Calculations on the band of the O-H stretch of hydrogen-bonded OH bonded to Si (the higher in wavenumber of 2 such; one mode per cell) at the reacting site after the step Ge-O-H* + Hf(NMe2)4 → Ge-O-Hf(NMe2)3* + HNMe2 (earlier: GeCl4 binds at O-H and loses Cl as HCl, then H2O replaces the grafted group's Cl with OH, releasing HCl (three times)) on hydroxylated α-cristobalite SiO2(101) (single silanols, 4.9 OH/nm²) (1.6 nm² cell) with r2SCAN+rVV10 (remark: such values missed their lab check in r2SCAN+rVV10; the product may have lower forms) yield a harmonic wavenumber of 3497 cm-1 and a harmonic wavenumber with D in place of H of 2547 cm-1.
With r2SCAN+rVV10, we obtain for O3 on TiN(111) covered by a full layer of F at the positions the next N atoms would take (coverage 1.08 per nm², intact) (remark: not checked against measurements; an idealized termination; at best metastable, as a reacted form is lower in r2SCAN+rVV10; a bond of the surface opens) an adsorption energy (negative if bound) of -3.06 eV.
With harmonic transition-state theory on r2SCAN+rVV10//rev-vdW-DF2, we obtain for CH3NC(CH3)NC(a) → CH2NC(CH3)NC(a) + H(a) on the Co(0001) facet (remark: the same calculation in rev-vdW-DF2 missed its lab check on barriers) a log10 of the forward rate constant in s⁻¹ (200 °C) of 5.4, a log10 of the forward rate constant in s⁻¹ (300 °C) of 6.6, a log10 of the forward rate constant in s⁻¹ (400 °C) of 7.5 and a log10 of the backward rate constant in s⁻¹ (300 °C, per site at unit coverages) of 4.3.
With LAK on r2SCAN geometries, we obtain for the 12 Ga atoms in non-crystalline Ga-Zn oxide of metal composition Ga:Zn = 1:5 (defect-free, quenched sample 6) (remark: such values missed their lab check; a learned potential made the glass) a mean size of the quadrupole coupling C_Q of ⁷¹Ga (over all) of 13.6 MHz, a mean size of the quadrupole coupling C_Q of ⁷¹Ga (over the 8 bonded to 4 O) of 13.4 MHz and a mean size of the quadrupole coupling C_Q of ⁷¹Ga (over the 4 bonded to 5 O) of 14.2 MHz.
With rev-vdW-DF2, we obtain for the reaction IrCl(CO)3* → IrCl(CO)2* + CO* on Ir(111) precovered with 7.8 O per nm² (1.03 nm² cell) (remark: the layer rearranges into a higher form than its reference, and a lower one may exist) a Ir-C distance in the transition state (breaking bond) of 3.00 Å, a magnitude of the transition state's imaginary frequency (rigid slab) of 78 cm-1, a net Bader charge on the adsorbate in the transition state of 0.04 e and a zero-point correction to the forward barrier of -0.01 eV.
Calculations on the Nb–Ga complex (Nb_Zr–Ga_Zr) in monoclinic zirconium(IV) oxide in P21/c, No. 14 (charge -1, spin 1/2, about C1 symmetry, nucleus: Nb with 7 O at 1.99 to 2.28 Å, part of the defect and with the most spin) with hybrid DFT (HSE06) (remark: not checked against measurements) yield a quadrupole coupling eQVzz/h of ⁹³Nb of 127 MHz and a field-gradient asymmetry η of 0.20.
With hybrid DFT (HSE06), we obtain for an In vacancy near the interface of HfO2 on In-terminated InAs(001) (1.0 Å into the InAs from interface 2, the lower cation-terminated (001) face of InAs against HfO2, at a site bonded to 2 As + 2 O) (remark: one site in one model; this method missed its lab check) an isotropic As-75 hyperfine coupling of the atom with the most spin (charge state -2) of 311.5 MHz.
With HISS, we obtain for vanadium (V, which isn't a vacancy) on Al's site in wurtzite AlN in P63mc (net spin 2 μB at charge 0 and 3 μB at charge -1) (remark: such values missed their lab check) an emission width at 0 K (hole capture at charge -1) of 0.66 eV.
With HSE06 ΔSCF on r2SCAN geometries, we obtain for an O atom (of a hydroxyl; neighbours In at 2.17 Å (which has 5 O), In at 2.30 Å (5 O), In at 2.36 Å (5 O); H at 0.970 Å; 0.97 Å from the defect) at two interstitial H from a split H2 (charge 0; as one H on metal and a hydroxyl; the metals nearest to either H are In at 1.8 Å, Zn at 2.3 Å, Zn at 2.4 Å, In at 2.8 Å and In at 2.8 Å) in non-crystalline In-Zn oxide of metal composition In:Zn = 5:1 (remark: a learned potential made the glass) a core-level O 1s binding-energy shift (relative to its element's mean in the defect-free film) of 2.36 eV.
Calculations on interstitial O in amorphous In-Zn oxide (In:Zn = 1:3) (at a site where it rests at charge 0 as a peroxide ion, with O bonded to Zn at 2.01 Å, Zn at 2.09 Å, In at 2.21 Å, and O bonded to Zn at 1.97 Å, In at 2.15 Å, Fermi level at the conduction band minimum, against ½O2) with DFT (r2SCAN) (remark: a learned potential made the glass; not checked against measurements, and a related check on crystals missed; one site in one model) yield a formation energy (charge 0) of 0.58 eV and a formation energy (charge -2) of -0.14 eV.
With LAK on r2SCAN geometries, we obtain for an O atom (bonded to 2 In and 2 Zn at 2.02 to 2.23 Å) in non-crystalline In-Zn oxide of metal composition In:Zn = 1:5 (defect-free, quenched sample 4) (remark: such values missed their lab check; a learned potential made the glass) a quadrupole coupling C_Q of ¹⁷O of 2.21 MHz.
With BEEF-vdW on rev-vdW-DF2 geometries, we obtain for an ordered monolayer of the carboxylic acid C12H25NO2 (R-COOH → RCOO* + ½ H2, R = 11-aminoundecyl) on clean W(110) (4.72 molecules per nm², 1 per cell) (remark: not checked against measurements) a work function of the uncoated surface of 5.07 eV.